When an O vacancy near the interface of HfO2 on Ge(001) (1.2 Å into the amorphous HfO2 from interface 1, the upper (001) face of Ge against HfO2, at a site bonded to 1 Ge + 1 Hf) is calculated with hybrid DFT (HSE06) (remark: one site in one model; one charge is only metastable; includes a wider rearrangement of the stack; the defect moves or rebonds away from this site; not converged with the cell's size; a lower structure may be missing; this method missed its lab check; includes rebonding), the mass-weighted displacement ΔQ between charge states +2 and 0 is 23.4 amu^½ Å.
We ran a mean-field microkinetic model on RPBE//rev-vdW-DF2 (worse than guessing on published processes) on Co growth on Co(0001) by thermal ALD, half-cycle A: Co(CH2CHCH2)(CO)3, half-cycle B: HCOOH (doses: 10 Pa for 2 s then 100 Pa for 10 s, with 5 s purges) (remark: this model missed its lab check; the model has no sink for the precursor's carbon, so any that stays limits growth; saturation is unsure, as dense layers rebuild the surface; self-limited growth, with solid C favoured) and found that its net growth per cycle (GPC) of Co at 400 °C is 0.40 atoms/nm².
We ran CCSD(T)//ωB97X-D3(BJ) on the gas-phase dissociative electron attachment e⁻ + SeCl(NEt2) → SeCl⁻ + NEt2 (remark: not checked against measurements) and found that its reaction threshold energy from thermochemistry at 0 K is -0.05 eV.
We ran HSE06 on r2SCAN geometries on a Ga atom (bonded to 4 O at 1.81 to 1.88 Å) (the 4th highest in coupling of 4 such) in amorphous gallium zinc oxide with an atomic Ga:Zn ratio of 5:1 (pristine, quenched model 6) (remark: such values missed their lab check; a learned potential made the glass) and found that its nuclear quadrupole coupling constant C_Q of ⁷¹Ga is -12.9 MHz.
When a vacuum-separated HfO2 (111) slab containing 6 cation planes and constructed from the non-centrosymmetric orthorhombic structure (space group Pca2_1) (polar axis c, with 1 × (OH⁻ added on the positive face and H⁺ added on the negative face), doped with 1 Si for Hf per 45 Å² cell, dopants in the middle layers) is calculated with r2SCAN on r2SCAN+rVV10 geometries (remark: not checked against measurements; sensitive to the arrangement of H; its sign can depend on which middle layer the dopants took), the Δ[E_vac(+P face) − E_vac(−P face)] on doping is 0.34 eV.
When B-Y co-doped wurtzite AlN with 4.17% B and 4.17% Y on the cation sites (0 GPa, one Al44B2Y2N48 quasirandom supercell, lowest of the unconstrained ferroelectric switching paths found, 48 formula units) is calculated with r2SCAN+rVV10, the transition-state volume per cation is 21.28 Å^3, the saddle-point c/a ratio is 1.596 and the calculated Eg (at the transition state) is 4.10 eV.
We ran binary-encounter-Bethe (BEB) theory on G0W0 levels//ωB97X-D3(BJ) on gaseous B(SH) (name: (sulfanyl)boron) (remark: not checked against measurements) and found that its total electron impact ionisation cross-section at 10 eV is 0.113 Å², its total electron impact ionisation cross-section at 12 eV is 0.541 Å², its total electron impact ionisation cross-section at 15 eV is 1.42 Å², its total electron impact ionisation cross-section at 20 eV is 2.97 Å², its total electron impact ionisation cross-section at 30 eV is 4.89 Å² and its total electron impact ionisation cross-section at 50 eV is 6.14 Å².
We ran DFT (r2SCAN) on the recoil ejection of SiCl from the surface of β-Si3N4(0001) with 6.0 NH2 and 6.0 NH per nm², then modified (NH2 replaced by Cl: 0.7 per nm²) (T = 0 K, supercell area 1.50 nm², outward normal recoil of the whole SiCl species, with its Si atom 2.30 Å deeper than the topmost atom and 3 Si–N bonds to the surface) (remark: not checked against measurements) and found that its energy cost of removing a neutral SiCl group with both fragment and surface held rigid is 12.78 eV.